Calculated properties

According to DFT-r2SCAN, MgRb₂SiTe₄ (I4̄2m) has a density of 4.29 g/cm³, an energy above competing phases of -6 meV/atom and a cohesive energy of 3.01 eV/atom.